Simulation summary

When a neutral Al(Ni) center (site 2 of 4) in Ni7Al3 (space group C2/m, monoclinic) (in the nickel-rich limit, using a cell of 30 atoms) is calculated with SevenNet-0 (machine-learned potential), the E_form is 1.38 eV.
We ran BEEF-vdW on a neutral Va(Ba) center (site 2 of 3) in Ba5LaO6 (space group C2/m, monoclinic) (36-atom cell, chemical potentials of the pure elements) (remark: doubtful: it includes the strain energy of another functional's geometry) and found that its E_form is 0.56 eV.
We ran DFT-r2SCAN on a neutral Va(In) center (site 5 of 5) in In4As3Sb (space group P1, triclinic) (32-atom cell, chemical potentials of the pure elements) (remark: doubtful) and found that its E_form is 3.80 eV.
When a neutral Va(Te) center (site 2 of 5) in Cd2Zn4SeTe5 (space group P3m1, trigonal) (36-atom cell, chemical potentials of the pure elements) is calculated with DFT (LDA) (remark: doubtful: it includes the strain energy of another functional's geometry), the E_form is 3.43 eV.
When a neutral H(i) center in Pb4S3Te (space group Cm, monoclinic) (32-atom cell, chemical potentials of the pure elements) is calculated with DFT-HSE06 (remark: doubtful: it includes the strain energy of another functional's geometry), the E_form is 1.10 eV.
We ran MACE-MPA-0 (machine-learned potential) on a neutral P vacancy (site 3 of 4) in Ta3NbP4 (space group Pmm2) (32-atom cell, from the pure elements) and found that its E_form is 3.42 eV.
We ran r2SCAN+rVV10 on a neutral Va(Ba) center (site 1 of 2) in Ba3SiO (space group Imma, orthorhombic) (30-atom cell, chemical potentials of the pure elements) and found that its E_form is 2.21 eV.
When a neutral Mg vacancy in Mg2Zn3Al (space group R-3m) (24-atom cell, from the pure elements) is calculated with DFT-r2SCAN, the E_form is 0.88 eV.
We ran WC on a neutral Li interstitial in BeCdSe2 (space group I-42d) (32-atom cell, from the pure elements) (remark: doubtful: it includes the strain energy of another functional's geometry) and found that its E_form is 0.63 eV.
We ran DFT-r2SCAN on a neutral Va(K) center (site 1 of 2) in K3ZrTa2O9 (space group P-3m1, trigonal) (45-atom cell, chemical potentials of the pure elements) and found that its E_form is 5.18 eV.
When a neutral Va(Ge) center (next to 1 Si and 3 Sn) in Sn2GeSi2 (space group P1, triclinic) (30-atom cell, chemical potentials of the pure elements) is calculated with r2SCAN+SOC (remark: doubtful: it includes the strain energy of another functional's geometry), the E_form is 2.30 eV.
We ran DFT-r2SCAN on a neutral Va(Se) center (7-fold site) in Cs2SrSn2Se4 (space group C2/m, monoclinic) (27-atom cell, chemical potentials of the pure elements) and found that its E_form is 2.84 eV.